Crystal & Case & Functional & Remark & Result \\
\hline
Pt3/H-Si(111), with one H on every top Si atom & lowest-energy configuration found, surface reaction allowed & r²SCAN+rVV10 & this method missed its lab check; it reacts with the surface, and a lower structure may well be missing & per-atom dissociation energy of the supported cluster into isolated adatoms 0.46 eV; formation energy per atom with respect to bulk metal 0.73 eV \\
supported 3-atom Ag cluster on hydroxylated m-HfO2(-111) bearing 2.3 terminal and 2.3 bridging OH groups per square nanometre & lowest-lying isomer found, unreacted with the support & rev-vdW-DF2 & the same calculation in r2SCAN+rVV10 missed its lab check & per-atom dissociation energy of the supported cluster into isolated adatoms 0.84 eV; detachment energy of one atom to an isolated adatom 0.72 eV; formation energy per atom with respect to bulk metal 1.31 eV; average energy per atom needed to remove all atoms of the cluster from the surface to vacuum as free atoms 1.46 eV \\